With RPBE, we obtain for a 4-atom Sb cluster on Co(0001) (unreacted with the surface) (remark: the same calculation in r2SCAN+rVV10 missed its lab check; a larger cell may hold a lower, longer shape) an E(heaped or upright) − E(flat-lying) of 2.35 eV.
Calculations on the recoil ejection of Cl from the surface of (1̄11) surface of monoclinic HfO₂, hydroxylated with 2.3 terminal and 2.3 bridging OH groups per nm², after addition of 0.8 HCl per nm² (kick along the outward normal to the Cl atom, which has 1 Cl-Hf bond to the surface and is outermost, 1.31 nm² cell at 0 K, one trajectory after a recoil of 6.114 eV) with r2SCAN molecular dynamics yield a normal component of the Cl kinetic energy after 10.3 fs of 5.42 eV, a normal component of the Cl kinetic energy after 19.3 fs of 4.65 eV, a normal component of the Cl kinetic energy after 29.8 fs of 3.97 eV, a normal component of the Cl kinetic energy after 40.3 fs of 3.48 eV and a normal component of the Cl kinetic energy after 52.3 fs of 3.07 eV.
Calculations on N-terminated ε-TaN(101̄1) with Pt in place of one N atom in the top plane (Pt relaxes off the site) with rev-vdW-DF2 (remark: this method missed its lab check on pure metals) yield a replacement energy of N by Pt, with solid Pt as the Pt source and gaseous NH₃ minus 3/2 H₂ as the N reservoir of 1.20 eV and an energy change on moving the impurity to this site from an equivalent site 4.8 Å below the surface of -5.70 eV.
Calculations on an O vacancy near the interface of nitrided SiO2 on 4H-SiC(11-20) (3.4 Å into the amorphous SiO2 from interface 1, at a site bonded to 2 Si) with HSE (remark: one site in one model) yield a total spin magnetization in charge state +2 of 0.00 μB and a shortest Si–Si internuclear distance across the vacancy with defect charge q = +2 of 4.52 Å.
Calculations on HI adsorbed on Pt(111) with RPBE//rev-vdW-DF2 (remark: the same calculation in rev-vdW-DF2 missed its lab check; some starts fell apart, so it may be short-lived) yield an adsorbate binding energy (negative = attractive) of -0.09 eV.
Calculations on one CO molecule in amorphous As₂Se₃ network (at one cell's lowest site, centred 2.88 Å from the nearest atom of the undisturbed glass, closest contact O to Se 3.19 Å, at rest) with r2SCAN+rVV10 (remark: a learned potential made the glass) yield an atoms-in-molecules (AIM) net molecular charge of -0.08 e, a bond length of the molecule of 1.140 Å, a largest shift in position of a host atom of 0.35 Å and a glass deformation energy E_def of 0.08 eV.
With DD-PBE0 on HSE06 geometries, we obtain for the V_Ge-In_Ge complex in Ge (at the measured lattice, charge 0, spin 1/2, about C2h symmetry, nucleus: Ge with 4 Ge at 2.45 to 2.46 Å, 8.22 Å from the atom with the most spin, mean of 2 alike) (remark: probably depends on the cell's size; sensitive to the k-mesh) a spin-up minus spin-down electron count in the atom's Voronoi cell of 0.005 electrons.
With r²SCAN, we obtain for a Zn atom (bonded to 4 O; 3.41 Å from the defect) at an O vacancy holding two H (charge 0; as two H on metals; the missing O was bonded to 1 In and 3 Zn; nearest metals Zn at 1.8 Å, In at 1.8 Å, Zn at 2.2 Å, Zn at 2.7 Å and In at 3.2 Å) in amorphous InZnO_x (In/Zn = 1/2) (remark: such values missed their lab check; a learned potential made the glass) a ⁶⁷Zn quadrupolar coupling constant C_Q of 15.4 MHz and an EFG asymmetry parameter η of 0.44.
Calculations on a free-standing (101) film of 8 cation layers cut from non-polar orthorhombic (Pbcn) Hf0.5Zr0.5O2 (indexed on a 4.9 × 5.7 × 5.2 Å cell, Hf and Zr in alternate planes, with 3 H2O taken up on each face per 41 Å² cell) with r2SCAN+rVV10 (remark: not checked against measurements) yield an in-plane surface stress τ in the direction of the 5.69 Å cell vector (positive in tension) of 0.58 N/m, a surface stress τ transverse to the 5.69 Å unit-cell edge (τ > 0 tensile) of 0.30 N/m and an abs. shear surface stress (along the 5.69 Å cell axis) of 0.36 N/m.
With PBEsol ΔSCF on r2SCAN+rVV10 geometries, we obtain for an F atom (bonded to C, and to Si of the surface) of intact adsorbed hexafluorobutadiene on clean β-Si₃N₄(0001) slab (coverage 0.67 per nm²) (remark: not checked against measurements; the surface is metastable, as it has a lower form; at best metastable, as a reacted form is lower; less sure, as electrons probably drifted into a level that the hole pulls down) a F 1s core-level shift relative to F bonded to C in gas-phase C₄F₆ (heavy-atom neighbor at 1.35 Å) of 1.56 eV.
Calculations on the band of the rock of NH2 bonded to Hf (mixed with the Hf-N stretch of NH2 bonded to Hf; 2 modes per cell) at the reacting site after the step O-HfBr3* + NH3 → O-HfBr2(NH2)* + HBr (earlier: HfBr4 binds at O-H and loses Br as HBr) on alpha-cristobalite SiO₂ (101) surface carrying 4.9 × 10¹⁴ single silanols/cm² (1.6 nm² cell) with rev-vdW-DF2 (remark: not checked against measurements; the product may have lower forms; less sure, as it couples to atoms that were held) yield an infrared intensity per cell for polarization perpendicular to the surface of 1.5 km/mol.
With r2SCAN+rVV10, we obtain for the reaction Si-C + H2S → Si-SH + H-C of one molecule with one Si-C bond in hydrogenated amorphous silicon carbide (SiC:H) with 42% H (modelled as Si40C44H60) (at one 1.9 Å bond picked for a low transition state, with the attacked Si bonded to 4 C, and the leaving C to 4 Si at angles of 84°, 104° and 136° to the bond, in the product) (remark: the glass is a bond-switching model) a r(Si_attacked–C_leaving) of 3.06 Å, a Si(attacked)–S(molecule) distance of 2.20 Å, a distance of the transferred hydrogen atom from the molecule's sulfur atom of 2.34 Å and a C(leaving)–H(transferred) distance of 1.09 Å.
With r²SCAN, we obtain for Zr migration by the vacancy mechanism in cubic Y2O3 in Ia-3 (path: the lowest for long-range travel, on Y's site, paired with a vacancy of Y, charge -2) (remark: a rival form or path lies close; not checked against measurements) an activation energy for migration under hydrostatic strain, volume change -1.5% of 3.443 eV, an activation energy for migration under hydrostatic strain, volume change +1.5% of 3.290 eV, a lowest migration barrier over all orientations under -2% biaxial strain in the (001) plane of 3.226 eV, a lowest migration barrier over all orientations under +2% biaxial strain in the (001) plane of 2.905 eV, an activation energy for migration in the most favorable orientation, uniaxially stressed along [110] to -1% strain of 3.376 eV and an activation energy for migration in the most favorable orientation, uniaxially stressed along [110] to +1% strain of 3.276 eV.
With r2SCAN ΔSCF on r2SCAN+rVV10 geometries, we obtain for a surface O atom (bonded to 3 Cu, and to Si of the adsorbate; level with the adsorbate-free surface's top heavy atom) beside reacted SiMe3Cl (split into C3H9Si (on Cu and O) and Cl (on Cu)) on clean (111) surface of Cu₂O (coverage 0.81 per nm²) (remark: its lab check passed, but had no case like this; another termination may be more stable; the surface is metastable, as it has a lower form; includes a rearrangement of the slab; other products may be lower) a BE(O 1s) relative to E_vac of the surface prior to adsorption (single-line experimental calibration) of 536.94 eV, a ΔE_B(O 1s) relative to the substrate line of 1.21 eV, an O 1s initial-state shift vs. the substrate line of 0.48 eV and an O 1s final-state shift vs. the substrate line of 0.73 eV.
With r2SCAN+rVV10, we obtain for an unsupported (100) nanosheet comprising 6 cationic layers of orthorhombic Pca21-ZrO₂ (polar axis c, 1×2 cell, bare, doped with 1 Y for Zr and 1 interstitial H per 51 Å² cell, dopants in the second cation layer) (remark: not checked against measurements; the doped film is only metastable; includes a move of the H to the surface) a solution energy for uptake of bixbyite Y₂O₃ and H₂O and release of monoclinic ZrO₂ of -0.862 eV per Y and a change in E_vac(dopant side) − E_vac(far side) due to doping of -1.39 eV.
With HISS, we obtain for Pt on Al's site in alpha-Al2O3 in R-3c (net spin 1 μB at charge +2 and 0 μB at charge +1) (remark: such values missed their lab check) a structural relaxation energy of the q = +2 state from the atomic positions of the q = +1 state of 0.98 eV, a HR factor, q = +2, starting at the q = +1 geometry of 14, an effective phonon energy ħΩ in charge state +2, along the +2/+1 configuration coordinate of 59 meV, a structural relaxation energy of the q = +1 state from the atomic positions of the q = +2 state of 1.20 eV, a HR factor, q = +1, starting at the q = +2 geometry of 16 and an effective phonon energy ħΩ in charge state +1, along the +2/+1 configuration coordinate of 66 meV.